Calculated properties

| Crystal | Symmetry | System | Method | Result |
|---|---|---|---|---|
| orthorhombic Ag2GeSe2S | Cmc21, #36 | (110) face, terminated by SeS over Ge | r²SCAN+rVV10 | outer atoms move out from slab middle (Se) 0.11 Å; outer atoms move out from slab middle (S) 0.10 Å |
| TiMoC2 | R-3m | (0001) surface, ending in half a plane of Ti over C | DFT (r2SCAN) | outer atoms move out from slab middle (Ti) -0.30 Å |
| orthorhombic CoWP | Pnma, #62 | (001) face, terminated by W over P | DFT (r2SCAN) | outer atoms move out from slab middle (W) -0.24 Å |
| ZnMnSiO4 | Cmcm | (001) surface, ending in half a plane of Mn over O | r²SCAN+U | outer atoms move out from slab middle (Mn) -0.19 Å |
| monoclinic ordered Cs0.4Li0.6I | C2/m, #12 | (001) face, terminated by a half-occupied layer of I over I and Li | r²SCAN+rVV10 | outer atoms move out from slab middle (I) 0.14 Å |
| monoclinic ZnGd2O4 | C2/m, #12 | (100) face, terminated by O over O and Gd | DFT (r2SCAN) | outer atoms move out from slab middle (O) -0.13 Å |
| RbHoSe2 | R-3m | (10-11) surface, ending in half a plane of Rb over Se | r²SCAN+rVV10 | outer atoms move out from slab middle (Rb) 0.24 Å |
| trigonal ordered CuGa0.5Al0.5O2 | P-3m1, #164 | (10-11) face, terminated by a half-occupied layer of Ga over O | DFT (r2SCAN) | outer atoms move out from slab middle (Ga) -0.26 Å |